{"compound": "amorphous MoO3 with an OH density of 4.1 nm⁻², as a model of native Mo oxide", "system": "reaction O-H* + Hf(NMe2)4 → O-Hf(NMe2)3* + HNMe2 (Hf(NMe2)4 = tetrakis(dimethylamido)hafnium) at a full inhibitor layer of (dimethylamino)trimethylsilane (bound by SiMe3(NMe2) + H* → SiC3H9* + C2H7N; 2.7 per nm²), 1.46 nm² cell, gas at 10 Pa", "method": "transition-state theory on r2SCAN+rVV10", "remark": "not checked against measurements; a surface atom is drawn up, over an unknown barrier; from a constrained structure, not a true saddle; may be too low, as electrons probably enter the slab's coarsely sampled conduction band; one patch of a glass that a learned potential made; the top may be a constrained point on the way into the layer; with estimated vibrations", "log10 of the net rate per site in s⁻¹, ignoring competing reactions (150 °C)": -3.8, "log10 of the net rate per site in s⁻¹, ignoring competing reactions (250 °C)": -3.8, "log10 of the net rate per site in s⁻¹, ignoring competing reactions (350 °C)": -3.7}
{"compound": "amorphous HfO2 with 6.7 OH per nm²", "system": "reaction AlMe2(OiPr) → AlMe(OiPr)* + Me* (AlMe2(OiPr) = isopropoxodimethylaluminium), 1.19 nm² cell, gas at 10 Pa", "method": "transition-state theory on ωB97M-V//r2SCAN+rVV10", "remark": "r2SCAN+rVV10 missed its lab check on sticking probabilities; includes a rearrangement of the surface; one patch of a glass that a learned potential made; the product can fall back, so it assumes a further step that takes 1 s; with estimated vibrations", "log10 of the net rate per site in s⁻¹, ignoring competing reactions (150 °C)": -5.3, "log10 of the net rate per site in s⁻¹, ignoring competing reactions (250 °C)": -4.3, "log10 of the net rate per site in s⁻¹, ignoring competing reactions (350 °C)": -3.7, "log10 of the net rate per site in s⁻¹, ignoring competing reactions (450 °C)": -3.2}
{"compound": "amorphous Si3N4 with 4.3 NH2 and 4.3 NH per nm²", "system": "reaction N-H* + HfCp2Cl2 → N-Hf(C5H5)Cl2* + CpH (HfCp2Cl2 = dichlorobis(cyclopentadienyl)hafnium), 1.16 nm² cell, gas at 10 Pa", "method": "transition-state theory on ωB97M-V//r2SCAN+rVV10", "remark": "r2SCAN+rVV10 missed its lab check on sticking probabilities; a higher saddle may lie on the way; its edge-sharing tetrahedra may be unusually reactive; one patch of a glass that a learned potential made; the adsorbed and transition states count from slightly different forms of the surface; the slab has a lower form; with estimated vibrations", "log10 of the net rate per site in s⁻¹, ignoring competing reactions (150 °C)": -14.1, "log10 of the net rate per site in s⁻¹, ignoring competing reactions (250 °C)": -11.8, "log10 of the net rate per site in s⁻¹, ignoring competing reactions (350 °C)": -10.3, "log10 of the net rate per site in s⁻¹, ignoring competing reactions (450 °C)": -9.2}
{"compound": "a-SiO2 with an OH site density of 4.1 sites/nm²", "system": "reaction O-H* + Hf(MeCp)2Me(OMe) → O-Hf(MeCp)2(OMe)* + CH4 (Hf(MeCp)2Me(OMe) = methoxo(methyl)bis(methylcyclopentadienyl)hafnium) at a full inhibitor layer of (dimethylamino)trimethylsilane (bound by SiMe3(NMe2) + H* → SiC3H9* + C2H7N; 2.8 per nm²), 1.45 nm² cell, gas at 10 Pa", "method": "transition-state theory on r2SCAN+rVV10", "remark": "not checked against measurements; a structure isn't fully relaxed; from a constrained structure, not a true saddle; one patch of a glass that a learned potential made; the final products' energy is unknown; the slab has a lower form; with estimated vibrations", "log10 of the net rate per site in s⁻¹, ignoring competing reactions (150 °C)": -36.9, "log10 of the net rate per site in s⁻¹, ignoring competing reactions (250 °C)": -30.6, "log10 of the net rate per site in s⁻¹, ignoring competing reactions (350 °C)": -26.3}
{"compound": "bare molybdenum(110)", "system": "reaction Hf(NMe2)4 → Hf(NMe2)3* + NMe2* (Hf(NMe2)4 = tetrakis(dimethylamido)hafnium) at a full inhibitor layer of acetylacetone (enol) (bound by Hacac → C5H7O2* + ½ H2; 3.3 per nm²), less one molecule per cell,, 1.54 nm² cell, gas at 10 Pa", "method": "transition-state theory on r2SCAN+rVV10", "remark": "not checked against measurements; an unconfirmed saddle; the product can fall back, so it assumes a further step that takes 1 s; with estimated vibrations", "log10 of the net rate per site in s⁻¹, ignoring competing reactions (150 °C)": -10.4, "log10 of the net rate per site in s⁻¹, ignoring competing reactions (250 °C)": -10.4, "log10 of the net rate per site in s⁻¹, ignoring competing reactions (350 °C)": -11.7}
{"compound": "amorphous TiO2 with 4.1 OH per nm²", "system": "reaction SiMe3(NMe2) → SiMe3* + NMe2* (SiMe3(NMe2) = (dimethylamino)trimethylsilane), 1.46 nm² cell, gas at 10 Pa", "method": "transition-state theory on ωB97M-V//r2SCAN+rVV10", "remark": "r2SCAN+rVV10 missed its lab check on sticking probabilities; one patch of a glass that a learned potential made; the product can fall back, so it assumes a further step that takes 1 s; with estimated vibrations", "log10 of the net rate per site in s⁻¹, ignoring competing reactions (150 °C)": -1.5, "log10 of the net rate per site in s⁻¹, ignoring competing reactions (250 °C)": -3.9, "log10 of the net rate per site in s⁻¹, ignoring competing reactions (350 °C)": -5.7, "log10 of the net rate per site in s⁻¹, ignoring competing reactions (450 °C)": -6.9}
{"compound": "AlN(0001), with NH2 on three in four of the top Al atoms and NH3 on the rest", "system": "reaction N-H* + HfCp(NMe2)3 → N-Hf(NMe2)3* + CpH (HfCp(NMe2)3 = (cyclopentadienyl)tris(dimethylamido)hafnium), 1.00 nm² cell, gas at 10 Pa", "method": "transition-state theory on ωB97M-V//r2SCAN+rVV10", "remark": "r2SCAN+rVV10 missed its lab check on sticking probabilities; a lower path may exist; other bonds change too; the polar slab has an unscreened field; with estimated vibrations", "log10 of the net rate per site in s⁻¹, ignoring competing reactions (150 °C)": -37.4, "log10 of the net rate per site in s⁻¹, ignoring competing reactions (250 °C)": -31.1, "log10 of the net rate per site in s⁻¹, ignoring competing reactions (350 °C)": -26.8, "log10 of the net rate per site in s⁻¹, ignoring competing reactions (450 °C)": -23.6}
{"compound": "a-Al2O3 with an OH site density of 7.2 sites/nm²", "system": "reaction [C4H12NSi]* + Mo(C6H6)2 → [C4H12NSi]Mo(C6H6)* + C6H6 at a full inhibitor layer of bis(dimethylamino)dimethylsilane (bound by SiMe2(NMe2)2 + H* → SiC4H12N* + C2H7N; 1.8 per nm²), less one molecule per cell,, 1.11 nm² cell, gas at 10 Pa", "method": "transition-state theory on rev-vdW-DF2//r2SCAN+rVV10", "remark": "not checked against measurements; a structure isn't fully relaxed; an unconfirmed saddle; one patch of a glass that a learned potential made; the slab has a lower form; with estimated vibrations", "log10 of the net rate per site in s⁻¹, ignoring competing reactions (150 °C)": -23.6, "log10 of the net rate per site in s⁻¹, ignoring competing reactions (250 °C)": -18.9, "log10 of the net rate per site in s⁻¹, ignoring competing reactions (350 °C)": -15.7}
{"compound": "bare tungsten(110)", "system": "reaction C5H14NSi* + H2O → SiMe3(NMe2) + OH* at a full inhibitor layer of (dimethylamino)trimethylsilane (bound by SiMe3(NMe2) → SiC5H14N* + ½ H2; 2.0 per nm²), 1.48 nm² cell, gas at 10 Pa", "method": "transition-state theory on optB88-vdW//r2SCAN+rVV10", "remark": "r2SCAN+rVV10 missed its lab check on layers' densities and losses; the loss may only thin the layer", "log10 of the net rate per site in s⁻¹, ignoring competing reactions (150 °C)": -1.6, "log10 of the net rate per site in s⁻¹, ignoring competing reactions (250 °C)": -1.1, "log10 of the net rate per site in s⁻¹, ignoring competing reactions (350 °C)": -0.8, "log10 of the net rate per site in s⁻¹, ignoring competing reactions (450 °C)": -0.6}
{"compound": "bare WC(0001), ending in W", "system": "reaction HfCl4 → HfCl3* + Cl*, 0.88 nm² cell, gas at 10 Pa", "method": "transition-state theory on r2SCAN+rVV10", "remark": "this method missed its lab check on sticking probabilities; a higher saddle may lie on the way; a lower, reacted state exists; an upper limit; no saddle was found; the adsorbed molecule has a nearly broken bond", "log10 of the net rate per site in s⁻¹, ignoring competing reactions (150 °C)": 4.2, "log10 of the net rate per site in s⁻¹, ignoring competing reactions (250 °C)": 4.1, "log10 of the net rate per site in s⁻¹, ignoring competing reactions (350 °C)": 4.1, "log10 of the net rate per site in s⁻¹, ignoring competing reactions (450 °C)": 4.0}
{"compound": "bare ruthenium(0001)", "system": "reaction [C2H5S]* + Ru(EtCp)2 → EtCp* + [C2H5S]Ru(EtCp) (Ru(EtCp)2 = bis(ethylcyclopentadienyl)ruthenium) at a full inhibitor layer of diethyl disulfide (bound by Et2S2 → 2 C2H5S*; 2.5 per nm²), 1.57 nm² cell, gas at 10 Pa", "method": "transition-state theory on optB88-vdW//r2SCAN+rVV10", "remark": "not checked against measurements; from a constrained structure, not a true saddle; the final products' energy is unknown; with estimated vibrations", "log10 of the net rate per site in s⁻¹, ignoring competing reactions (150 °C)": -37.7, "log10 of the net rate per site in s⁻¹, ignoring competing reactions (250 °C)": -30.8, "log10 of the net rate per site in s⁻¹, ignoring competing reactions (350 °C)": -26.1}
{"compound": "bare copper(111)", "system": "reaction Ru(EtCp)2 → C14H17Ru* + H* (by C-H scission; Ru(EtCp)2 = bis(ethylcyclopentadienyl)ruthenium) at a full inhibitor layer of pivalic acid (bound by tBuCOOH → C5H9O2* + ½ H2; 3.4 per nm²), 1.48 nm² cell, gas at 10 Pa", "method": "transition-state theory on r2SCAN+rVV10", "remark": "not checked against measurements; an unconfirmed saddle; assumes that the H is carried off; the inhibitors move aside, over an unknown barrier; with estimated vibrations", "log10 of the net rate per site in s⁻¹, ignoring competing reactions (150 °C)": -16.7, "log10 of the net rate per site in s⁻¹, ignoring competing reactions (250 °C)": -13.7, "log10 of the net rate per site in s⁻¹, ignoring competing reactions (350 °C)": -11.5}
{"compound": "a-WO3 with 4.1 OH/nm² (W native oxide model)", "system": "reaction O-H* + HfI4 → O-HfI3* + HI, 1.46 nm² cell, gas at 10 Pa", "method": "transition-state theory on optB88-vdW//r2SCAN+rVV10", "remark": "r2SCAN+rVV10 missed its lab check on sticking probabilities; one patch of a glass that a learned potential made", "log10 of the net rate per site in s⁻¹, ignoring competing reactions (150 °C)": 4.0, "log10 of the net rate per site in s⁻¹, ignoring competing reactions (250 °C)": 3.9, "log10 of the net rate per site in s⁻¹, ignoring competing reactions (350 °C)": 3.8, "log10 of the net rate per site in s⁻¹, ignoring competing reactions (450 °C)": 3.5}
{"compound": "bare platinum(111)", "system": "reaction MoCl5 → MoCl4* + Cl* at a full inhibitor layer of (dimethylamino)trimethylsilane (bound by SiMe3(NMe2) → SiC5H14N* + ½ H2; 1.8 per nm²), 1.67 nm² cell, gas at 10 Pa", "method": "transition-state theory on rev-vdW-DF2//r2SCAN+rVV10", "remark": "not checked against measurements; an unconfirmed saddle; its electronic state is in doubt; the inhibitors move aside, over an unknown barrier; the product can fall back, so it assumes a further step that takes 1 s; with estimated vibrations", "log10 of the net rate per site in s⁻¹, ignoring competing reactions (250 °C)": 0.6, "log10 of the net rate per site in s⁻¹, ignoring competing reactions (400 °C)": -2.5, "log10 of the net rate per site in s⁻¹, ignoring competing reactions (550 °C)": -4.5}
{"compound": "bare cobalt(0001)", "system": "reaction C2H3O2* → CH3* + CO2 at a full inhibitor layer of acetic acid (bound by AcOH → C2H3O2* + ½ H2; 6.8 per nm²), 1.47 nm² cell", "method": "transition-state theory on optB88-vdW//r2SCAN+rVV10", "remark": "r2SCAN+rVV10 missed its lab check on layers' densities and losses; faster ways of decomposing weren't searched; other bonds change too; with estimated vibrations", "log10 of the net rate per site in s⁻¹, ignoring competing reactions (150 °C)": -13.8, "log10 of the net rate per site in s⁻¹, ignoring competing reactions (250 °C)": -8.6, "log10 of the net rate per site in s⁻¹, ignoring competing reactions (350 °C)": -5.1, "log10 of the net rate per site in s⁻¹, ignoring competing reactions (450 °C)": -2.6}
{"compound": "clean TiN(100) surface", "system": "reaction [C4H11O3Si]* + Ru(tmm)(CO)3 → [C4H11O3Si]Ru(tmm)(CO)2* + CO (Ru(tmm)(CO)3 = tricarbonyl(trimethylenemethane)ruthenium) at a full inhibitor layer of butyltrihydroxysilane (bound by Si(nBu)(OH)3 → SiC4H11O3* + ½ H2; 5.6 per nm²), 1.78 nm² cell, gas at 10 Pa", "method": "transition-state theory on r2SCAN+rVV10", "remark": "not checked against measurements; from a constrained structure, not a true saddle; its electronic state is in doubt; the final products' energy is unknown; with estimated vibrations", "log10 of the net rate per site in s⁻¹, ignoring competing reactions (150 °C)": -94.7, "log10 of the net rate per site in s⁻¹, ignoring competing reactions (250 °C)": -77.1, "log10 of the net rate per site in s⁻¹, ignoring competing reactions (350 °C)": -65.1}
{"compound": "Cu2O(100) surface bearing 5.6 bridging OH groups per nm², representing the native oxide of copper", "system": "reaction Ru(tmm)(CO)3 → Ru(tmm)(CO)2* + CO (Ru(tmm)(CO)3 = tricarbonyl(trimethylenemethane)ruthenium) at a full inhibitor layer of 3-hexyne (bound by hexyne + H* → C6H11*; 2.8 per nm²), less one molecule per cell,, 1.43 nm² cell, gas at 10 Pa", "method": "transition-state theory on r2SCAN+rVV10", "remark": "not checked against measurements; with estimated vibrations", "log10 of the net rate per site in s⁻¹, ignoring competing reactions (150 °C)": -13.3, "log10 of the net rate per site in s⁻¹, ignoring competing reactions (250 °C)": -11.0, "log10 of the net rate per site in s⁻¹, ignoring competing reactions (350 °C)": -9.5}
{"compound": "hydroxylated monoclinic ZrO2(-111), with 4.5 bridging OH per nm², carrying the product of MoCl5 → MoCl4* + Cl*", "system": "reaction MoCl4* + H2 → MoHCl3* + HCl, 1.33 nm² cell, gas at 10 Pa", "method": "transition-state theory on optB88-vdW//r2SCAN+rVV10", "remark": "not checked against measurements; an unconfirmed saddle; the precursor's own reaction is doubtful; the reference surface relaxed to a lower form; with estimated vibrations", "log10 of the net rate per site in s⁻¹, ignoring competing reactions (150 °C)": -13.7, "log10 of the net rate per site in s⁻¹, ignoring competing reactions (250 °C)": -10.2, "log10 of the net rate per site in s⁻¹, ignoring competing reactions (350 °C)": -8.0, "log10 of the net rate per site in s⁻¹, ignoring competing reactions (450 °C)": -6.4}